Calculated properties

| Crystal | Space group | Case | Theory | Remark | Result |
|---|---|---|---|---|---|
| Zr<sub>2</sub>NiAsP | P6<sub>3</sub>/mmc | - | HSE12 | - | DOS near E<sub>F</sub> (about ±0.2 eV) 0.127 states/eV per atom |
| Y<sub>2</sub>SiSe(101) surface | I4<sub>1</sub>/amd | thickness t = 10.3 Å | r²SCAN | - | DOS near E<sub>F</sub> (about ±0.2 eV) 0.101 states/eV per atom |
| Fe<sub>2</sub>Pt<sub>3</sub>(100) surface | Fdd2 | thickness t = 9.2 Å | HSEsol | - | DOS near E<sub>F</sub> (about ±0.2 eV) 0.328 states/eV per atom; spin polarisation near the Fermi level -23.79 %; maximum spin magnetic moment on a single atom 3.639 μ_B |
| TaIr5 | Cmmm | (100) surface, 5.8 Å film | PBEsol | - | DOS near E<sub>F</sub> (about ±0.2 eV) 1.185 states/eV per atom |
| Ni<sub>4</sub>Zn(10-11) surface | R-3m | thickness t = 8.6 Å | HISS | doubtful: the cells may be in different spin or electronic states, so their differences needn't come from the stated change | DOS near E<sub>F</sub> (about ±0.2 eV) 0.218 states/eV per atom; spin polarisation near the Fermi level -2.66 %; maximum spin magnetic moment on a single atom 0.972 μ_B |
| BaZn<sub>2</sub>AlGe(100) surface | I4mm | thickness t = 8.9 Å | HISS+SOC | - | DOS near E<sub>F</sub> (about ±0.2 eV) 0.407 states/eV per atom |
| FeCo<sub>4</sub>Ni<sub>4</sub> | I4/mmm | - | PBEsol | - | DOS near E<sub>F</sub> (about ±0.2 eV) 1.021 states/eV per atom; spin polarisation near the Fermi level -67.28 %; Voigt–Reuss–Hill shear modulus 110.1 GPa; VRH Young's modulus 284.9 GPa; C<sub>11</sub> 412.8 GPa; C<sub>12</sub> 90.56 GPa |
| Co<sub>2</sub>Ni | I4/mmm | - | r²SCAN | - | DOS near E<sub>F</sub> (about ±0.2 eV) 0.813 states/eV per atom; mean Fermi speed 3.892 10⁵ m/s; spin polarisation near the Fermi level -69.27 %; maximum spin magnetic moment on a single atom 1.913 μ_B |
| Ca<sub>3</sub>Mg<sub>3</sub>In<sub>2</sub>Ga(10-10) surface | P-62m | thickness t = 20.6 Å | HSE12 | doubtful | DOS near E<sub>F</sub> (about ±0.2 eV) 0.414 states/eV per atom |
| Ti<sub>4</sub>CuZn | - | (110)-cut slab, thickness ≈ 10 Å | HSE06 | - | DOS near E<sub>F</sub> (about ±0.2 eV) 0.730 states/eV per atom |
| Sc5SbTe4 | I4/m | - | HISS | - | DOS near E<sub>F</sub> (about ±0.2 eV) 0.517 states/eV per atom |
| plutonium tribromide | Cmcm | - | rVV10+SOC | doubtful | DOS near E<sub>F</sub> (about ±0.2 eV) 1.589 states/eV per atom |
| Fe<sub>4</sub>Pd<sub>4</sub>Ni(001) surface | I4/mmm | thickness t = 7.2 Å | HSE06 | doubtful: the run may have ended in a false, metastable or unconverged electronic or spin state | DOS near E<sub>F</sub> (about ±0.2 eV) 0.272 states/eV per atom; spin polarisation near the Fermi level -21.54 % |
| MgScNi(101) surface | P4/mmm | thickness t = 9.1 Å | r²SCAN | - | DOS near E<sub>F</sub> (about ±0.2 eV) 0.714 states/eV per atom |
| SnAsTe<sub>3</sub> | R3m | ultrathin sheet, 3-layer slab | LDA | - | DOS near E<sub>F</sub> (about ±0.2 eV) 0.481 states/eV per atom |
| TiPSe | - | (001) film, about 12 Å thick (on the ordered crystal's own axes), with S for the outermost Se | r²SCAN | - | DOS near E<sub>F</sub> (about ±0.2 eV) 0.407 states/eV per atom |